DFT results

In2PSb in Amm2 by N12 → average DOS within approximately ±0.4 eV of the Fermi level 0.407 states/eV per atom